Computed values

r2SCAN gives the (001) surface of CaSc4Rh5 [P4/mmm] (ending in half a plane of Ca over Rh) a tensile surface stress τ averaged over in-plane directions of 3.0 N/m.
r2SCAN+rVV10 predicts that the (001) surface plane of tin ditelluride (SnTe2) [Pbca] (Te-terminated, with Sn beneath) has a tensile surface stress τ averaged over in-plane directions of 0.6 N/m.
r2SCAN gives the (10-11) surface of Ba2MgIn6 [P-3m1] (ending in half a plane of Mg over 2 In) a tensile surface stress τ averaged over in-plane directions of 0.4 N/m.
r2SCAN predicts that the (010) surface plane of Sr3PdIrO6 [C2/c] (Sr2O2-terminated, with Sr beneath) has a tensile surface stress τ averaged over in-plane directions of 2.0 N/m.
r2SCAN predicts that the (10-11) surface plane of LaAu2 [P6/mmm] (Au-terminated, with La beneath) has a tensile surface stress τ averaged over in-plane directions of 0.4 N/m.
r2SCAN predicts that the (100) surface plane of fluorite-type cobalt disilicide (terminated by half a layer of Co, with 2 Si beneath) has a tensile surface stress τ averaged over in-plane directions of 0.8 N/m.
r2SCAN+rVV10 predicts that the (010) surface plane of K2PdP2 [Cmcm] (K-terminated, with 2 P beneath) (remark: The ionisation energy lies outside the usual range, so it may be wrong) has a tensile surface stress τ averaged over in-plane directions of 0.4 N/m.
r2SCAN+rVV10 gives the (010) surface plane of Cs3HgBr5 [Pnma] (Cs-terminated, with Br beneath) a tensile surface stress τ averaged over in-plane directions of -0.1 N/m.
r2SCAN predicts that the (10-11) surface plane of Zr5Pt3 [P63/mcm] (terminated by half a layer of ZrPt, with Zr beneath) has a tensile surface stress τ averaged over in-plane directions of 1.6 N/m.
r2SCAN predicts that the (100) surface plane of Ba4Nb14O23 [Cmmm] (Ba2Nb3O8-terminated, with Nb8O7 beneath) has a tensile surface stress τ averaged over in-plane directions of 2.3 N/m.
r2SCAN gives the (001) surface plane of Sr5In3 [I4/mcm] (terminated by half a layer of In, with 2 Sr beneath) a tensile surface stress τ averaged over in-plane directions of -0.6 N/m.
r2SCAN gives the (111) surface plane of YPd2Sb [Fm-3m] (terminated by half a layer of Sb, with Pd beneath) a tensile surface stress τ averaged over in-plane directions of 0.6 N/m.
r2SCAN predicts that the (01-12) surface plane of Ba4HfO6 [R-3c] (terminated by half a layer of Ba, with O beneath) has a tensile surface stress τ averaged over in-plane directions of 0.5 N/m.
r2SCAN gives the (010) surface plane of copper disulphide (CuS2) [Pnnm] (S-terminated, with Cu beneath) a tensile surface stress τ averaged over in-plane directions of 2.1 N/m.
r2SCAN gives the (0001) surface plane of Y6SbO12 [R-3] (terminated by 3 O, with 3 O and 3 Y beneath) a tensile surface stress τ averaged over in-plane directions of 2.0 N/m.
r2SCAN predicts that the (111) surface plane of SmTl3 [Pm-3m] (SmTl3-terminated, with SmTl3 beneath) has a tensile surface stress τ averaged over in-plane directions of 1.5 N/m.
r2SCAN predicts that the (011) surface plane of V8O15 [P-1] (O-terminated, with O, O, 2 O and V beneath) has a tensile surface stress τ averaged over in-plane directions of 0.3 N/m.
r2SCAN+rVV10 gives the (110) surface plane of Ca3MgTe4 [P4/mmm] (Ca3MgTe4-terminated, with Ca3MgTe4 beneath) a tensile surface stress τ averaged over in-plane directions of 0.7 N/m.
r2SCAN predicts that the (001) surface plane of CeCoGa [C2/m] (Ce-terminated, with CoGa beneath) has a tensile surface stress τ averaged over in-plane directions of 1.9 N/m.
r2SCAN predicts that the (101) surface plane of SrZnPF [P4/nmm] (P-terminated, with ZnF beneath) has a tensile surface stress τ averaged over in-plane directions of 0.7 N/m.
r2SCAN gives the (011) surface plane of Ta3W [Immm] (terminated by half a layer of Ta, with Ta and W beneath) a tensile surface stress τ averaged over in-plane directions of 2.4 N/m.
r2SCAN gives the (0001) surface plane of TiPo [P63/mmc] (terminated by half a layer of Po, with Ti beneath) a tensile surface stress τ averaged over in-plane directions of -0.2 N/m.
r2SCAN gives the (001) surface of La4IrPtAu2 [P2/m] (ending in half a plane of Au over 2 La) a tensile surface stress τ averaged over in-plane directions of 0.2 N/m.
r2SCAN predicts that the (20-1) surface plane of Au4In [C2/m] (terminated by half a layer of In, with Au beneath) has a tensile surface stress τ averaged over in-plane directions of 1.1 N/m.
r2SCAN+rVV10 predicts that the (100) surface plane of iridium(V) fluoride (IrF5) [C2/c] (F-terminated, with F and IrF beneath) has a tensile surface stress τ averaged over in-plane directions of 0.0 N/m.
r2SCAN predicts that the (110) surface plane of Sc2AlSi2 [P4/mbm] (terminated by half a layer of Al, with Sc beneath) has a tensile surface stress τ averaged over in-plane directions of 0.7 N/m.
r2SCAN gives the (001) surface plane of sodium tetrahydrogallate (NaGaH4) [Cmcm] (H-terminated, with NaGaH2 beneath) a tensile surface stress τ averaged over in-plane directions of 0.2 N/m.
r2SCAN+U predicts that the (10-1) surface plane of MnGe2F6 [P21/c] (F-terminated, with F and F beneath) has a tensile surface stress τ averaged over in-plane directions of 0.6 N/m.
r2SCAN+rVV10 predicts that the (110) surface plane of Ba4InP4 [P42/nmc] (terminated by 2 Ba, with 2 P beneath) has a tensile surface stress τ averaged over in-plane directions of 0.8 N/m.
r2SCAN+rVV10 gives the (10-12) surface plane of cinnabar-type mercuric selenide (Se-terminated, with Hg beneath) a tensile surface stress τ averaged over in-plane directions of 0.1 N/m.
r2SCAN gives the (101) surface of RbReO4 [I41/a] (ending in Rb over O) a tensile surface stress τ averaged over in-plane directions of 0.0 N/m.
r2SCAN+rVV10 predicts that the (10-10) surface plane of Ba2Zn2Bi2O [P63/mmc] (terminated by Ba (out of 4 Ba), with Zn2O (out of Zn2Bi2O), 2 Bi (out of Zn2Bi2O), 3 Ba (out of 4 Ba) and Zn2Bi2O beneath) has a tensile surface stress τ averaged over in-plane directions of 0.2 N/m.